{"formula": "PbGe2SSeTe", "sg": "I4mm", "xc": "r²SCAN", "heat of formation [eV atom⁻¹]": -0.26}